According to HSE06, the Zr_Hf–La_Hf complex in hafnium oxide [Pca2₁] (charge 0, spin 1/2, about C1 symmetry, nucleus: Hf with 7 O at 2.01 to 2.32 Å, 2.09 Å from the atom with the most spin) (remark: a lower, rearranged state exists; the electron may be partly the host's own; the isotropic part lacks core polarization) has an isotropic ¹⁷⁷Hf hyperfine coupling a of -24.4 MHz and an axial ¹⁷⁷Hf hyperfine coupling b (A∥ = a + 2b) of -1.04 MHz.